Calculated properties

Crystal  Space group  Case  Functional  Atomic volume [A^3/atom]
Nb5Hf  Cmmm, #65  -  r2SCAN  18.6
Co6TiZr2Sc3  Cmmm, #65  (001) in-plane biaxial strain of +1.2%  PBEsol  14.9